MS1 run on VOF (Pnma) finished: net spin moment = 0.7 Bohr magnetons per atom
DFT (PBEsol) run on VTaNbC3 (P3m1, #156), neutral Ta antisite on the Nb site (Ta_Nb) (site 2 of 2), 48-atom cell, from the pure elements finished: ΔEf = -0.1 eV
PBEsol+DMFT run on Mn6Ge2P (P-62m, #189) finished: largest paramagnetic-state d-shell local moment at long times = 3.049 Bohr magnetons, maximum instantaneous local moment of a d shell = 3.312 Bohr magnetons
hybrid DFT (HSE06) run on KTlS3 (Cc, #9), N at the S position (NS) (next to 2 S), 1 in 18 (remark: doubtful: it includes the strain energy of another functional's geometry) finished: substitution energy E_sub = 2.1 eV
DFT (r2SCAN) run on FrHClBr (Pm, #6), neutral Br vacancy defect (VBr), 32-atom cell finished: total magnetization of the cell = 1 Bohr magnetons, maximum local spin moment = 0.583 Bohr magnetons
vdW-DF3-opt1 run on Ca5Mg4Y(101) surface (P4/mmm, #123), 15.2 Å film finished: electron work function = 3.2 eV
DD-r²SCANH run on MgCu2SiS4 (Pmn21) finished: theoretical widest band gap in the vicinity of the Fermi level = 3.340 eV, theoretical HOMO-LUMO gap = 3.340 eV [measured: band gap 3.2 eV (orthorhombic)]
DFT (LDA) run on Hf7Ti5N16 (Pm) finished: theoretical band gap = 0.7 eV
GLLB-SC run on HgZn2Te3 (I-4m2) finished: electron effective mass = 0.05 m_e
DFT (PBEsol) run on NaYTl2Cl6(11-20) surface (R-3, #148), 11.3 Å film finished: electron affinity χ = 3.2 eV
optB86b-vdW run on Ba2AuP (Fm-3m, #225) finished: hole effective mass (harmonic mean over directions) = 0.247 m_e
DFT (r2SCAN) run on Rh3Pt (P4/mmm, #123) finished: electronic DOS in a window of about ±0.2 eV centered on the Fermi energy = 1.299 states/eV per atom, ⟨vF⟩ = 4.205 10⁵ m/s
MEAM (force field) run on FeCoNi2 (P-3m1) finished: lowest ω_opt(Γ) (< 0 if imaginary) = 95.38 cm-1
DFT (PBEsol) run on ScPt3Ga3(0001) surface (R-3, #148), 11.7 Å film finished: electronic DOS in a window of about ±0.2 eV centered on the Fermi energy = 0.285 states/eV per atom
r²SCAN+rVV10 run on Ta6CoC3S6 (C2/m, #12), neutral Ta vacancy defect (VTa) (6-fold site), 32-atom cell, from the pure elements (remark: doubtful: it includes the strain energy of another functional's geometry) finished: ΔEf = 4.9 eV
mBEEF run on Sr4Mg3Zn2, (110) film, about 8 Å thick (on the ordered crystal's own axes) finished: electron work function = 2.7 eV
PBEsol+SOC run on MnSnSe4 (C2/m, #12), freestanding sheet, 2 layers finished: net spin moment = 0.5 Bohr magnetons per atom
DFT (r2SCAN) run on CrWCo10 (Cm, #8) (remark: doubtful) finished: formation enthalpy = 0.1 eV atom⁻¹
GW (G₀W₀@r²SCAN) run on CaBi2O4(001) surface (C2/m, #12), 6.1 Å film finished: theoretical band gap = 4.3 eV
DFT (r2SCAN) run on Sr4Ca3Au2(010) surface (C2/m, #12), 8.3 Å film finished: electronic DOS in a window of about ±0.2 eV centered on the Fermi energy = 0.884 states/eV per atom
OFR2 run on TiTa2Nb5 (I4/mmm, #139), Zr at the Ti position (ZrTi), 1 in 4 (remark: doubtful: it includes the strain energy of another functional's geometry) finished: substitution energy E_sub = 0.2 eV
r²SCAN+rVV10 run on Nb2VAu2 (I4/mmm, #139), Mn at the vanadium position (Mn_V), 1 in 5 finished: electronic DOS in a window of about ±0.4 eV centered on the Fermi energy = 0.643 states/eV per atom
hybrid DFT (HSE06) run on La8SiSb5 (I-4, #82), neutral La vacancy defect (VLa) (9-fold site), 28-atom cell finished: electronic DOS in a window of about ±0.4 eV centered on the Fermi energy = 0.688 states/eV per atom
r²SCAN+SOC run on beta1-Cu3Al (Fm-3m, #225), Mg at the Al position (MgAl), 1 in 8 (remark: doubtful) finished: substitution energy E_sub = 0.6 eV